Calculated properties

| Crystal | Symmetry | Case | Functional | Remark | Result |
|---|---|---|---|---|---|
| anti-CdI2-type Ta$_2$C | - | $\mathrm{Ir_{Ta}}$, 8.33% Ir | r²SCAN | - | D(E) averaged from about 0.4 eV below to about 0.4 eV above E$_F$ 0.317 states/eV per atom |
| rock salt InN | - | - | PBEsol | - | D(E) averaged from about 0.4 eV below to about 0.4 eV above E$_F$ 0.179 states/eV per atom |
| LaCo3CuC | P6/mmm | P substituting for C, 1 in 6 | BEEF-vdW | doubtful: it includes the strain energy of another functional's geometry | ΔE$_{sub}$ -1.13 eV |
| Sc3Zr | C2/m | neutral Zr vacancy, 32-atom cell | OFR2 | - | D(E) averaged from about 0.4 eV below to about 0.4 eV above E$_F$ 1.578 states/eV per atom |
| Ga$_4$Al$_3$N$_5$P$_2$ | Cm | $\mathrm{V_{N}}^{×}$ (site 5 of 5), 28-atom cell, from the pure elements | HSE06 | doubtful: it includes the strain energy of another functional's geometry | ΔE$_f$ 3.47 eV |
| (112̄0) Au1 Ba2 N1 surface | R3m | 6.0 Å film | r²SCAN | - | electron affinity 1.72 eV |
| NbV2Ga3F18 | P-1 | - | PBEsol | doubtful: the cell and its end members may not have kept one structure | energy of mixing ΔE$_{mix}$ (reference states: NbGaF$_6$ and VGaF$_6$, both in space group R-3) 167.1 meV per atom |
| Mn$_6$FePt intermetallic | P4/mmm | - | r²SCAN | - | D(E) averaged from about 0.4 eV below to about 0.4 eV above E$_F$ 0.614 states/eV per atom; spin polarization P close to the Fermi level -47.81 %; maximum site-projected spin moment 4.056 μ_B |
| Zr3CoBi | P21/m | - | HSE06 | - | theoretical band gap 0.00 eV |
| TiV$_4$Pt$_5$ intermetallic | P4/mmm | (110) face, 7.6 Å film | optB88-vdW | - | D(E) averaged from about 0.2 eV below to about 0.2 eV above E$_F$ 1.296 states/eV per atom |
| barium calcium bismuth fluoride Ba$_2$Ca$_4$Bi$_3$F$_2$ | I4/mmm | $\mathrm{V_{Bi}}^{×}$ (9-fold site), 33-atom cell | r²SCAN | - | average displacement of first-nearest-neighbor atoms away from the defect site -0.026 Å; maximum host-atom displacement 0.182 Å |
| cadmium oxide CdO | I4/m | $\mathrm{V_{O}}^{×}$, 24-atom cell, Cd-rich | optB86b-vdW | doubtful: it includes the strain energy of another functional's geometry | ΔE$_f$ 0.38 eV |
| hafnium tantalum niobium carbide Hf$_3$Ta$_2$NbC$_6$ | P-3m1 | $\mathrm{Ti_{Hf}}$ (site 2 of 2), 1 in 9 | PET-OMat-S (machine-learned potential) | - | ΔE$_{sub}$ 0.39 eV |
| Sn$_5$GeN$_8$ | R-3m | - | v2-sregTM | - | electron effective mass m* 0.11 m_0 |
| InBiTe2 | R3m | (11-20) surface, 11.0 Å film | PBEsol | - | theoretical smallest valence-to-conduction band gap at the same k-point 0.433 eV |
| CuAgCd4Ga2Se8 | Pm | - | LDA | doubtful: it includes the strain energy of another functional's geometry | formation enthalpy -0.42 eV/atom |